Computed values

Compound, Case, Theory, Remark, "EB(Ru 3d5/2) (EF = 0, calibrated to one experimental line) [eV]", Ru 3d5/2 BE shift from the substrate signal [eV]
"(2×2)-O/Ru(0001) (0.25 ML, hcp hollow)", "surface Ru atom (bonded to O and 9 Ru, and to 2 C of the adsorbate; 0.9 Å below the adsorbate-free surface's top heavy atom) beside the adsorbed product of the step Ru(dmbd)(CO)3 → C9H9O3Ru* + H* (Ru(dmbd)(CO)3 dissociates at a C-H bond of one of the diene's methyls; dmbd = 2,3-dimethylbutadiene), 0.99 nm⁻² coverage", RPBE ΔSCF on r2SCAN+rVV10 geometries, "its lab check passed, but had no case like this; the product may have lower forms", 280.18, 0.19